Simulation summary

Compound; Theory; Remark; Result
interstitial H in amorphous In-W-Zn oxide (In:W:Zn = 3:1:2); HSE06; "a learned potential made the glass; not checked against measurements; the RPA puts such levels lower in energy; single trapped electrons weren't searched, and may be lower in hybrids"; "standard deviation across samples of the (+1/-1) charge transition level, using the most stable site for each charge state (hydride only for charge -1) 0.15 eV; sample-to-sample standard deviation of the ε(+1/-1) charge transition level, each charge state at its most stable site 0.27 eV"
interstitial H in amorphous In-Si-O with an In/Si atomic ratio of 5/1; DD-PBE0; "a learned potential made the glass; not checked against measurements"; standard deviation across samples of the (+1/-1) charge transition level, using the most stable site for each charge state (hydride only for charge -1) 0.15 eV